Formula; Symmetry; Functional; Bulk modulus [GPa]
trigonal scandium yttrium gallium nitride (ScY₃Ga₂N₆); P3m1; DFT-PBEsol; 125
rhombohedral calcium mercury zinc selenide (Ca₂HgZnSe₄); R3m; PET-MAD-S 1.6 (machine-learned potential); 40
monoclinic Ga₄Te₃SSe₂; Cm; PET-OMat-S (machine-learned potential); 21
triclinic lanthanum indium gold oxide (LaIn₂AuO₆); P1̄; DFT-PBEsol; 125
orthorhombic CuSi₂P₃; Imm2; PET-OMAD-S (machine-learned potential); 101
hexagonal BaAu₂Cu₃ intermetallic; P6/mmm; PET-OMat-S (machine-learned potential); 79
Al8AsN7; F-43m; PET-OMat-S (machine-learned potential); 160
monoclinic strontium zinc oxide (Sr₅ZnO₆); C2/m; DFT-PBEsol; 85
monoclinic cesium sodium hydride (Cs₂Na₃H₅); C2/m; DFT-PBEsol; 16
rhombohedral Ti₄Pt intermetallic; R3̄m; PET-MAD-S 1.6 (machine-learned potential); 123
tetragonal La₃Hg₂ intermetallic; I4/mmm; hybrid DFT (HSE06); 37
rhombohedral lutetium sulfide (Lu₃S₂); R3̄m; PET-OMat-S (machine-learned potential); 79
MgZn2WN4; I-42m; PET-OMat-S (machine-learned potential); 132
tetragonal ZrHfGe₂O₈; I4̄m2; DFT-PBEsol; 209
MnCo7; P4/mmm; MACE-MPA-0 (machine-learned potential); 168
MgTe; R3m; PET-OMAD-S (machine-learned potential); 38
LuTl2InCl6; R3; PET-OMat-S (machine-learned potential); 15
orthorhombic TaNbTi intermetallic; Imma; hybrid DFT (HSE06); 167
orthorhombic SnHfGe₂O₈; Imm2; DFT-PBEsol; 207
trigonal Sc₃YC₂Se₂; P3m1; SevenNet-0 (machine-learned potential); 111
cubic HfRuIrGa intermetallic; F4̄3m; DFT-PBEsol; 236
tetragonal CaMg₂NBi; P4/mmm; DFT-PBEsol; 70
CaHf2Ir2; I4/mmm; MACE-MPA-0 (machine-learned potential); 110
trigonal sodium lithium niobium sulfide (NaLiNb₂S₄); P3̄m1; optB88-vdW; 84
monoclinic Sn₂Zn₂Cu₄SeS₇; Pm; PET-MAD-S 1.6+D3(BJ) (machine-learned potential); 74
orthorhombic Sr₂AgMg intermetallic; Amm2; DFT-PBEsol; 24
cubic TaVMoCu intermetallic; F4̄3m; DFT-PBEsol; 210
HfNbCSi; Pmn21; PET-MAD-S 1.6 (machine-learned potential); 162
cubic LiZrRhPb intermetallic; F4̄3m; DFT-PBEsol; 127
tetragonal Sr₄TeSe₃; P4/mmm; SevenNet-l3i5 (machine-learned potential); 37
W3Mo5; Im-3m; PET-OMAD-S (machine-learned potential); 274
rhombohedral sodium silver scandium chloride (NaAg₂ScCl₆); R3̄; DFT-PBEsol; 30